Computed values

formula & case & functional & remark & C_Q(¹⁷O) [MHz] \\
\hline
low-density amorphous InGaZnO4 (4.75 g/cm³) & O atom (bonded to 3 In and 1 Ga; 2.87 Å from the defect) at interstitial H (charge +1; as a hydroxyl; nearest metals Zn at 2.5 Å, In at 2.6 Å, Zn at 2.6 Å, In at 2.8 Å and In at 3.0 Å) & LAK on r²SCAN geometries & such values missed their lab check; a learned potential made the glass; the sign means little, as η is near 1 & 2.00 \\